## RhAl [Pm-3m], free-standing 5.05 nm thick (110) film, 24 atomic layers, 300 K, current along [1-10]
RPBE on rescaled r2SCAN geometries results
remark: not checked against measurements
ballistic conductance per unit width: 24.9 G₀/nm
ballistic Landauer conductance per cross-sectional area G/A: 0.376 ×10¹⁵ S/m²
Sharvin conductance per unit area relative to the bulk value: 0.897
bulk-normalized conductivity (CRTA, same τ as bulk): 0.771

## TaN [P-6m2], freestanding 1.3-nm-thick (0001)-oriented thin film, 9 atomic layers, Ta-terminated on both sides, ordered F adlayer of 6.7 atoms/nm² on the top surface, T = 300 K, transport along [11-20]
PBEsol + non-self-consistent spin-orbit coupling on rescaled r2SCAN geometries results
remark: not checked against measurements; a slightly lower magnetic state may exist
ballistic conductance per unit width for a Fermi level shift of -0.2 eV: 5.83 G₀/nm
ballistic conductance per unit width for a Fermi level shift of -0.1 eV: 5.29 G₀/nm
ballistic conductance per unit width for a Fermi level shift of +0.1 eV: 4.26 G₀/nm
ballistic conductance per unit width for a Fermi level shift of +0.2 eV: 3.64 G₀/nm

## CoSi [P213], freestanding 1.1-nm-thick (100)-oriented thin film, 20 at. layers, each face Co/Si-term. and cut 0.87 Å above next Co/Si layer, ordered N(ads) on top face, 5.2 at./nm², T = 300 K, I ∥ higher-conductance in-plane <100>
PBEsol on rescaled r2SCAN geometries results
remark: not checked against measurements; functionals differ widely on its moments
ballistic conductance per unit width for a Fermi level shift of -0.2 eV: 3.35 G₀/nm
ballistic conductance per unit width for a Fermi level shift of -0.1 eV: 3.42 G₀/nm
ballistic conductance per unit width for a Fermi level shift of +0.1 eV: 3.38 G₀/nm
ballistic conductance per unit width for a Fermi level shift of +0.2 eV: 3.57 G₀/nm

## VSi2 [P6222], freestanding 1.05-nm-thick (0001)-oriented thin film, 5 atomic layers thick, [11-20] transport direction, T = 300 K
PBEsol on rescaled r2SCAN geometries results
remark: not checked against measurements
ballistic conductance per unit width: 5.39 G₀/nm
ballistic Landauer conductance per cross-sectional area G/A: 0.397 ×10¹⁵ S/m²
Sharvin conductance per unit area relative to the bulk value: 0.921
bulk-normalized conductivity (CRTA, same τ as bulk): 0.918
G↑/(G↑ + G↓) in the ballistic limit (↑ = majority spin): 45 %

## Ta2Si [I4/mcm], freestanding 0.29-nm-thick (110)-oriented thin film, 3-atomic-layer slab, both surfaces Ta-terminated, unrelaxed spacing of 0.75 Å to the subsurface Si layer, T = 300 K, transport along [001]
PBEsol + non-self-consistent spin-orbit coupling on rescaled r2SCAN geometries results
remark: not checked against measurements; the relaxation wasn't fully converged; functionals differ widely on its moments
ballistic conductance per unit width for a Fermi level shift of -0.2 eV: 4.07 G₀/nm
ballistic conductance per unit width for a Fermi level shift of -0.1 eV: 3.98 G₀/nm
ballistic conductance per unit width for a Fermi level shift of +0.1 eV: 3.71 G₀/nm
ballistic conductance per unit width for a Fermi level shift of +0.2 eV: 3.14 G₀/nm

## Ag [Fm-3m], freestanding 0.71-nm-thick (111)-oriented thin film, 3 layers of atoms, upper face decorated with ordered fluorine adatoms (6.9 nm⁻²), J ∥ [1-21], T = 300 K
PBEsol on rescaled r2SCAN geometries results
remark: not checked against measurements
ballistic conductance per unit width: 6.67 G₀/nm
ballistic Landauer conductance per cross-sectional area G/A: 0.736 ×10¹⁵ S/m²
Sharvin conductance per unit area relative to the bulk value: 0.831
bulk-normalized conductivity (CRTA, same τ as bulk): 0.649
fraction of the adsorbate-free film's ballistic conductance along the same lattice direction: 0.793

## ScAl [Pm-3m], freestanding 1.19-nm-thick (110)-oriented thin film, 5 atomic layers thick, [001] transport direction, T = 300 K
RPBE on rescaled r2SCAN geometries results
remark: not checked against measurements
ballistic conductance per unit width: 6.37 G₀/nm
ballistic Landauer conductance per cross-sectional area G/A: 0.409 ×10¹⁵ S/m²
Sharvin conductance per unit area relative to the bulk value: 1.08
bulk-normalized conductivity (CRTA, same τ as bulk): 0.931

## TiAl [P4/mmm], freestanding 1.85-nm-thick (111)-oriented thin film, 8-atomic-layer film at 300 K, current flow parallel to [1-10], indexed in the four-atom cell setting
RPBE on rescaled r2SCAN geometries results
remark: not checked against measurements; a lower magnetic state may have been missed; functionals differ widely on its moments
ballistic conductance per unit width for a Fermi level shift of -0.2 eV: 14.3 G₀/nm
ballistic conductance per unit width for a Fermi level shift of -0.1 eV: 14.1 G₀/nm
ballistic conductance per unit width for a Fermi level shift of +0.1 eV: 11.5 G₀/nm
ballistic conductance per unit width for a Fermi level shift of +0.2 eV: 11.9 G₀/nm